formula	system	functional	remark	result
intermediate in the aqueous cleavage of the Si-Si bond of Si(SiH3)(PH2)(OH)-SiH3 (a cluster model of silicon with phosphorus) by HF	3 further explicit waters, etchant at 1 mol/L, associative path; at this point: adduct	B3LYP-D4/C-PCM	-	Si-Si distance (bond to the leaving group) 2.356 Å; Si-F distance (new bond) 1.797 Å; angle between the new bond and the bond to the leaving group 92 degrees
graphite(0001)	one impact of a neutral 56 eV Ar atom, incident along the normal, aimed at a point 0.1 Å from the highest C atom, on a line that passes 0.10 Å from C at the top and 1.36 Å from C at the top, slab at 0 K, depths below the host's highest atom, negative above it	r2SCAN molecular dynamics	the total energy wasn't well conserved; one trajectory, not a mean	kinetic energy of the slab (at 170.4 fs) 24.01 eV; kinetic energy of the slab (at 414.2 fs) 16.08 eV